Calculated properties

DFT-r2SCAN predicts that alpha-MgH2 (pressure: 16 GPa) has an electron effective mass m* of 0.64 m0.

SCAN gives a 2D slab of WTe2 (in-plane strain: -1.5%, biaxial) (remark: doubtful) an electron effective mass m* of 0.44 m0.

DFT-PBEsol predicts that Ca4PSbO in I4mm ((001) in-plane biaxial strain of +0.8%) has an electron effective mass m* of 0.25 m0.

DFT (LDA) predicts that PbSbAsO6 in P312 has an electron effective mass m* of 0.36 m0.

DFT (LDA) gives YAl5N6 in P3m1 ((11-20) in-plane biaxial strain of +4.5%) an electron effective mass m* of 0.32 m0.

DFT-PBE gives Cd7S6Se in R3m ((0001) in-plane biaxial strain of -1%) an electron effective mass m* of 0.11 m0.

DFT (LDA) gives ZnSiO3 in R32 (uniaxial strain ∥ [0001]: +2.4%) an electron effective mass m* of 0.33 m0.

r2SCAN+rVV10 predicts that Li2CaGeO4 in I-42m (-1.5% biaxial strain in the (001) plane, other dimensions held) has an electron effective mass m* of 0.49 m0.

DFT-PBE gives InGa3O6 in Cm (+1.5% biaxial strain in the (010) plane) an electron effective mass m* of 0.19 m0.

PBE+U gives LiCa2LaTi4O12 in I4/mmm (at 8 GPa) an electron effective mass m* of 0.61 m0.

DFT-PBEsol predicts that a sheet of Sb2SeTe2 (+2.25% biaxial strain in its plane) has an electron effective mass m* of 0.09 m0.

DFT-PBE predicts that Na3In2Cl5 in C2/m (remark: doubtful) has an electron effective mass m* of 0.72 m0.

DFT-PBEsol gives La2ScInO6 in P2_1/c ((001) in-plane biaxial strain of +1.2%) an electron effective mass m* of 0.61 m0.

DFT-r2SCAN gives Rb2AuCuO2 in C2/m an electron effective mass m* of 0.96 m0.

DFT-r2SCAN gives cubic perovskite KGeI3 an electron effective mass m* of 0.09 m0.

DFT-PBEsol predicts that InGa5N6 in Cm (uniaxial strain ∥ [100]: +1%) has an electron effective mass m* of 0.13 m0.